Computed values

Task: estimate the ωB97X-D3(BJ) result for gaseous SiClBrI2⁺ (doublet, rearranged, cation of: bromochlorodiiodosilane).
Answer: R_Si–Cl 1.982 Å, R_Si–Br 2.133 Å and minimum Si-I distance 2.435 Å

Task: estimate the transition-state theory on HSE06-D3(BJ)//r²SCAN+rVV10 with a ωB97M-V cluster correction result for the etch step (*O)3Si(CH3) + H2O(g) → (*O)3Si(OH) + CH4(g) (H2O replacing CH3) on amorphous SiO2 with 4.1 Si-CH3 per nm² (at the Si that starts bonded to O at 1.61, O at 1.64, O at 1.66 and C at 1.84 Å, whose 1.84 Å bond breaks, 1.45 nm² cell) (remark: r2SCAN+rVV10 missed its lab check on barriers; may include the release of crowding strain; one patch of a glass that a learned potential made; one site of one small amorphous model).
Answer: log₁₀[r(1 Torr, 25 °C)/s⁻¹] for reaction from the gas phase (r per free site) -30.2, log₁₀[r(1 Torr, 250 °C)/s⁻¹] for reaction from the gas phase (r per free site) -16.4, log₁₀[r(1 Torr, 600 °C)/s⁻¹] for reaction from the gas phase (r per free site) -8.9, log10(k/s⁻¹) for barrier crossing from the adsorbed state at 25 °C -26.3, log10(k/s⁻¹) for barrier crossing from the adsorbed state at 250 °C -10.3 and log10(k/s⁻¹) for barrier crossing from the adsorbed state at 600 °C -1.8